First-principles data

* cubic LiAu2Si (Fm-3m, cubic): r2SCAN+rVV10 density of states within about 0.2 eV of the Fermi level 0.240 states/eV per atom, mean Fermi velocity 10.72 10⁵ m/s
* orthorhombic Al2Ga2P2AsSb (Pmm2, orthorhombic): PBEsol+D3(BJ)-ATM+SOC (remark: doubtful) hole mass (harmonic mean over directions) 0.210 m_e
* cubic Y6InBiO2 (Fm-3m, cubic): DFT-PBEsol (remark: without LO-TO splitting) highest zone-center phonon 381 cm-1
* monoclinic In3GaP3As (Pm, monoclinic): PET-OMAD-S+D3(BJ) (machine-learned potential) lowest optical phonon at the zone centre (negative if imaginary) 50.94 cm⁻¹
* MgSnPbTe3 (Imm2): DFT-r2SCAN calculated smallest direct gap 1.052 eV
* trigonal AgZr (P-3m1, trigonal): AM05 (remark: doubtful) mean Fermi velocity 3.004 10⁵ m/s
* hexagonal YGaAlN3 (P63mc, hexagonal): PET-MAD-S 1.6 (machine-learned potential) bulk modulus 155 GPa
* Hf2NbAu (P4/mmm): DFT-r2SCAN (remark: without LO-TO splitting) highest zone-center phonon 195 cm-1
* triclinic In5GaAs3PSb2 (P1, triclinic), under biaxial strain of -2.4% in the (010) plane: DFT-r2SCAN energy relative to the unstrained cell 8.784 meV/atom, mean in-plane stress, positive in tension -2.075 GPa
* rhombohedral Hg2Zn3S5 (R3m, rhombohedral), +2% [11-20] uniaxial strain: DFT-HSE06 volume 22 Å³/atom
* triclinic Be4Zn3CdSe8 (P1, triclinic): OFR2 hole mass (harmonic mean over directions) 0.424 m_e
* tetragonal MgGa2SnN4 (I-42m, tetragonal): AFQMC cohesive energy 4.333 eV/atom